{"compound": "Ru", "space_group": "Fm-3m", "system": "decohesion between adjacent (111) planes, interlayer spacing 2.19 Å at the cleavage plane", "method": "PBEsol on rescaled r²SCAN geometries", "remark": "not checked against measurements", "relaxed cleavage energy (sum over both faces, 1×1 cell) [J/m^2]": 5.54, "rigid W_sep (both faces together, unrelaxed) [J/m^2]": 5.75, "ideal cleavage strength (rigid separation, estimated at the opening where the r2SCAN stress peaks) [GPa]": 41.4}
{"compound": "Al", "space_group": "Fm-3m", "system": "cleavage through a sheet of Be on Al sites in the (111) plane, 3.63 Be per nm² or 1 per 4 primitive cells of the plane, neutral cell, cut between atomic planes 2.30 Å apart", "method": "r2SCAN meta-GGA", "remark": "not checked against measurements", "relaxed W_sep (total for the two surfaces) [J/m^2]": 1.991}
{"compound": "Cu", "space_group": "Fm-3m", "system": "decohesion at a (111) layer of silver atoms substituting for copper, Ag coverage 4.52 atoms nm⁻² or 1 per 4 primitive 1×1 cells, no net cell charge, cleavage through a 2.06 Å interlayer gap", "method": "RPBE on rescaled r²SCAN geometries", "remark": "not checked against measurements", "relaxed W_sep (total for the two surfaces) [J/m^2]": 1.899}
{"compound": "AlN", "space_group": "P63mc", "system": "decohesion between adjacent (10-10) planes, WZ, layer spacing at cut 1.79 Å, both faces Al–N terminated", "method": "r2SCAN meta-GGA", "remark": "not checked against measurements", "relaxed cleavage energy (sum over both faces, 1×1 cell) [J/m^2]": 4.85, "rigid W_sep (both faces together, unrelaxed) [J/m^2]": 6.01, "ideal cleavage strength (rigid separation) [GPa]": 44.5, "opening displacement at peak traction [Å]": 0.45, "unrelaxed work of separation per bond broken [eV]": 2.90}
{"compound": "Be", "space_group": "P63/mmc", "system": "decohesion between adjacent (10-10) planes, interlayer spacing 1.31 Å at the cleavage plane", "method": "r²SCAN+rVV10 on r²SCAN geometries", "remark": "not checked against measurements", "relaxed cleavage energy (sum over both faces, 1×1 cell) [J/m^2]": 4.29, "rigid W_sep (both faces together, unrelaxed) [J/m^2]": 4.46, "ideal cleavage strength (rigid separation, estimated at the opening where the r2SCAN stress peaks) [GPa]": 35.1}
{"compound": "Co", "space_group": "P63/mmc", "system": "decohesion at a (0001) layer of zirconium atoms substituting for cobalt, Zr coverage 4.78 atoms nm⁻² or 1 per 4 primitive 1×1 cells, no net cell charge, cleavage through a 1.98 Å interlayer gap", "method": "r²SCAN+rVV10 on rescaled PBEsol geometries", "remark": "not checked against measurements", "relaxed W_sep (total for the two surfaces) [J/m^2]": 4.15}
{"compound": "MgO", "space_group": "Fm-3m", "system": "cleavage on the (211) plane, cut between atomic planes 0.86 Å apart, with Mg and O outermost on both sides", "method": "r²SCAN+rVV10 on r²SCAN geometries", "remark": "not checked against measurements", "relaxed cleavage energy (sum over both faces, 1×1 cell) [J/m^2]": 6.67, "rigid W_sep (both faces together, unrelaxed) [J/m^2]": 9.11, "ideal cleavage strength (rigid separation, estimated at the opening where the r2SCAN stress peaks) [GPa]": 50.2}
{"compound": "NiAl", "space_group": "Pm-3m", "system": "decohesion between adjacent (211) planes, 4.95 Å × 8.09 Å simulation cell, separated along a stepped cut", "method": "r²SCAN+rVV10 on r²SCAN geometries", "remark": "not checked against measurements", "work of cleavage into two relaxed surfaces with the energetically most favourable structure found at the r2SCAN level [J/m^2]": 4.66}
{"compound": "WSi2", "space_group": "I4/mmm", "system": "cleavage on the (100) plane, C11b structure, with a stepped cut in a cell of 3.21 × 15.60 Å", "method": "RPBE on rescaled r²SCAN geometries", "remark": "not checked against measurements", "work of cleavage into two relaxed surfaces with the energetically most favourable structure found at the r2SCAN level [J/m^2]": 4.62}
{"compound": "FeAl", "space_group": "Pm-3m", "system": "decohesion between adjacent (100) planes, complementary Fe- and Al-terminated surfaces, initial interplanar distance 1.42 Å at the cleavage plane", "method": "r²SCAN+rVV10 on r²SCAN geometries", "remark": "not checked against measurements", "relaxed cleavage energy (sum over both faces, 1×1 cell) [J/m^2]": 6.50, "rigid W_sep (both faces together, unrelaxed) [J/m^2]": 6.83, "ideal cleavage strength (rigid separation, estimated at the opening where the r2SCAN stress peaks) [GPa]": 38.8}
{"compound": "MgAl2O4", "space_group": "Fd-3m", "system": "cleavage on the (311) plane, spinel structure, a cut that shares one atomic plane's atoms between the two sides, with O outermost on both sides", "method": "r²SCAN+rVV10 on r²SCAN geometries", "remark": "not checked against measurements; may depend on the slab's thickness", "relaxed cleavage energy (sum over both faces, 1×1 cell) [J/m^2]": 4.54}
{"compound": "LiF", "space_group": "Fm-3m", "system": "decohesion between adjacent (100) planes, cleavage across an interplanar gap of 1.99 Å, exposing Li and F atoms on each side", "method": "HSE06 on r²SCAN geometries", "remark": "not checked against measurements", "relaxed cleavage energy (sum over both faces, 1×1 cell) [J/m^2]": 0.635}